Calculations on the (11-20) surface of AlBAs2 (space group R3m) (9.2 Å film) with PBE0@PBE yield an ionisation energy of 5.61 eV.
With DFT (PBEsol), we obtain for CoNi3Si4 (space group Pm) a V/N of 11.7 Å³ per atom.
Calculations on I on the Cl site in K2O6BrCl (space group R3m) (1 in 4) with HSE06@PBE yield a calculated largest energy gap near the Fermi level of 4.978 eV and a calculated energy gap between occupied and unoccupied states of 4.978 eV.
With DFT (PBEsol), we obtain for YSc2InN4 (space group I4/mmm) a cell parameter a of 4.642 angstrom and a c-axis length of 9.209 angstrom.
Calculations on the (001) surface of moganite (SiO2) (space group C2/c) (10.3 Å film) with rigid-ion Morse (force field) (remark: doubtful) yield a surface formation energy of 2.37 J/m². Experimentally, SiO2 (amorphous) has a mean surface energy of 0.26 J/m² (296 K, total surface energy (enthalpy), heat of solution).
With WC, we obtain for Al3InN4 (space group Pm-3m) (remark: doubtful: it includes the strain energy of another functional's geometry) an excess enthalpy over a mechanical mixture of Fm-3m AlN and Fm-3m InN of 253.6 meV/atom.
Calculations on a freestanding sheet of AlOCl (space group Pmmn) (2 layers) with DFT-LDA yield an ionisation energy of 7.89 eV.
With DFT (PBEsol), we obtain for La4N3H3 (space group P2/m) a ρ_calc of 5.933 g cm⁻³, an average nearest-neighbor distance ⟨dNN⟩ of 2.441 angstrom, a cell parameter a of 5.991 angstrom, a unit-cell parameter b of 4.004 angstrom, a c-axis length of 7.013 angstrom and a conventional unit cell angle β of 91.92 degrees.
With DFT (PBEsol), we obtain for Ga2InSb3 (11-20) (space group P3m1) (8.8 Å film) a conduction band minimum below the vacuum level of 3.99 eV.
With PBE0@PBE, we obtain for Mg3SSeTe (11-20) (space group P3m1) (4.3 Å film) a calculated E_gap of 4.49 eV.
Calculations on GaBSb2 (space group R3m) with r2SCAN meta-GGA yield an E_form of 0.22 eV per atom.
Calculations on CaCN2 (11-20) (space group R-3m) (3.7 Å film) with DFT-LDA yield an ionisation energy of 5.54 eV.
Calculations on Al4As3Sb (space group R3m) with DFT (PBE) (remark: without LO-TO splitting) yield a maximum zone-center phonon frequency (no LO-TO splitting) of 366 1/cm.
Calculations on B on the C site in HfNbCN (space group R3m) (1 in 7) with DFT (PBEsol) yield an electronic density of states near the Fermi level (within about 0.4 eV) of 0.314 states/eV per atom.
With WC, we obtain for a freestanding sheet of TaWS4 an electron work function of 5.85 eV.
Calculations on HfTiSe2Te2 (space group Pm) with rev-vdW-DF2 yield an electronic density of states near the Fermi level (within about 0.2 eV) of 0.337 states/eV per atom.